DFT results

c-[C(CHCH3)CHCHCHCH]* + O* → c-[C(CHCH2)CHCHCHCH]* + OH* on Ni(111)
functional: harmonic transition-state theory on rev-vdW-DF2
remark: this method missed its lab check on barriers
common logarithm of the rate constant of the forward reaction in s⁻¹ per site, at 200 °C and unit coverages: 2.3
common logarithm of the rate constant of the forward reaction in s⁻¹ per site, at 300 °C and unit coverages: 4.1
common logarithm of the rate constant of the forward reaction in s⁻¹ per site, at 400 °C and unit coverages: 5.5
base-10 logarithm of the per-site reverse rate constant in s⁻¹ at 300 °C and unit coverages: 3.9

first transition state in the aqueous cleavage of the Ge-O bond of Ge(GeH3)3-OH (a cluster model of germanium) by HF with H3O⁺, 3 further explicit waters, etchant at 1 mol/L, its parts already together, associative path; at this point: Ge-F forms and H transfer
functional: ωB97M-V/SMD//B3LYP-D4
Wiberg bond index of the Ge–O bond to the leaving group: 0.42
IAO partial charge of the central Ge: 0.39 e
IAO-derived partial atomic charge on the O being displaced: -0.69 e
WBI of the forming Ge–F bond: 0.17

In-Ga-Zn oxide (amorphous, 4:2:3 metal atomic ratio), O atom (bonded to 3 In and 1 Zn; 2.95 Å from the defect) at interstitial H (charge -1; as H on metal; nearest metals In at 1.8 Å, Zn at 2.3 Å, In at 2.8 Å, Zn at 3.0 Å and Zn at 3.1 Å)
functional: LAK on r²SCAN geometries
remark: such values missed their lab check; a learned potential made the glass; usually not the lowest form at this charge
C_Q (e²qQ/h) of ¹⁷O: -2.25 MHz

gas-phase dissociative electron attachment e⁻ + RhCp(CNMe) → Rh(CNMe) + Cp⁻, CNMe: methyl isocyanide
functional: r²SCAN-D4//ωB97X-D3(BJ)
remark: not checked against measurements; a ground state's spin is unsure
thermodynamic threshold energy at 0 K: 1.37 eV

amorphous Si3N4 with 4.3 NH2 and 4.3 NH per nm², reaction [C2F3O2]* + HfCl4 → Cl* + [C2F3O2]HfCl3 at a full inhibitor layer of CF3COOH (bound by CF3COOH + NH2* → C2O2F3* + NH3; 3.4 per nm²), 1.16 nm² cell
functional: optB88-vdW//r²SCAN+rVV10
remark: not checked against measurements; its edge-sharing tetrahedra may be unusually reactive; one patch of a glass that a learned potential made; the slab has a lower form
ΔE_TS (vs. separated reactants): 0.87 eV
barrier height measured from the adsorbed state: 1.88 eV
ΔE, separated reactants → adsorbed products: -0.14 eV
reaction energy including product desorption, relative to the separated reactants: 0.45 eV

methylated a-SiO2 slab modeling SiOCH, bearing 2.8 Si-CH3 groups and 1.4 OH groups per nm², reaction [C4H7O2]* + Ru(tmm)(CO)3 → [C4H7O2]Ru(tmm)(CO)2* + CO (Ru(tmm)(CO)3 = tricarbonyl(trimethylenemethane)ruthenium) at a full inhibitor layer of butanoic acid (bound by nPrCOOH + OH* → C4H7O2* + H2O; 0.7 per nm²), 1.45 nm² cell
functional: ωB97M-V//r²SCAN+rVV10
remark: not checked against measurements; one patch of a glass that a learned potential made; the slab may have a lower form
ΔE, separated reactants → adsorbed products: 0.68 eV
reaction energy including product desorption, relative to the separated reactants: 0.87 eV

oxidation of the Si-Si bond in the silicon cluster model Si(OH)F2-SiH3 by H2O2 in aqueous solution, 3 further explicit waters, etchant at 1 mol/L, multistep oxidation
functional: r²SCAN-D4/SMD//B3LYP-D4
remark: this method missed its lab check; the change with temperature is unreliable
per-bond log10 TST rate (rate in s⁻¹) for 1 M etchant at T = 80 °C: 6.7

gas-phase ion-pair formation e⁻ + GaMe(NH2)2 → Ga(NH2)2⁺ + CH3⁻ + e⁻
functional: r²SCAN-D4//ωB97X-D3(BJ)
remark: not checked against measurements
thermodynamic threshold energy at 0 K: 9.95 eV

bare (0001)-oriented Ru, band of the C-H stretch of CH2 bonded to C and three Ru (the lower in wavenumber of 2 such; one mode per cell) at the reacting site before the step Et* + H* → C2H6 (earlier: C2H6 dissociates at a bond to H), 1.0 nm² cell
functional: GGA-PBEsol
remark: such values missed their lab check in r2SCAN+rVV10
harmonic wavenumber: 2094 cm⁻¹

conversion of adsorbed Mo(NH2)F3 to adsorbed Mo(HF)(NH)F2 on Mo/N-terminated β-Mo2N(001)
functional: RPBE//rev-vdW-DF2
remark: only an estimate, as no saddle converged
E_a from the adsorbed reactant: 2.00 eV

amorphous InGaZnO4 with a low mass density of 4.75 g cm⁻³, In atom (bonded to 6 O; 2.61 Å from the defect) at interstitial H (charge -1; as a hydroxyl; nearest metals In at 2.6 Å, Zn at 2.7 Å, In at 2.7 Å, Ga at 3.0 Å and Ga at 3.1 Å)
functional: r²SCAN
remark: not checked against measurements; a learned potential made the glass; metals trap two of the electrons, and in HSE06 such forms are almost never as stable as charge +1; without the cell's charged background, about 0.2 eV higher per unit of positive charge; with the core hole its sign may differ
initial-state contribution to the In 1s binding energy shift from the average over In atoms in the defect-free film: -0.41 eV
ΔE_B(In 1s, initial state) with respect to the same site in the defect-free cell: -0.24 eV

diamond cubic Si (space group Fd-3m), C on Si's site next to Zn on Si's site, charge 0, spin 1, about C3v symmetry, nucleus: Si with 4 Si at 2.35 to 2.37 Å, 2.35 Å from the atom with the most spin, mean of 6 alike
functional: HSE
remark: the isotropic part lacks core polarization
smallest-magnitude principal value of the ²⁹Si hyperfine tensor: -1.13 MHz
median-magnitude eigenvalue of A(²⁹Si): -1.62 MHz
²⁹Si HF tensor principal value A_ii (largest in magnitude): -9.20 MHz